DFT results

When tetragonal LaKF4 (space group P4/mmm) is calculated with PBEsol, the share of the other modes' expansion at 300 K that stiffening modes cancel, by PBEsol is 1 %.
We ran PBEsol on Rb2Pt3Se4 (space group Fmmm) and found that its share of the other modes' expansion at 300 K that stiffening modes cancel, by PBEsol is 1 %.
When monoclinic MgCl2O8 (space group P2_1/c) is calculated with PBEsol, the share of the other modes' expansion at 300 K that stiffening modes cancel, by PBEsol is 0.0 %.
We ran PBEsol on cubic BiAuBa2 (space group Fm-3m) and found that its share of the other modes' expansion at 300 K that stiffening modes cancel, by PBEsol is 0.0 %.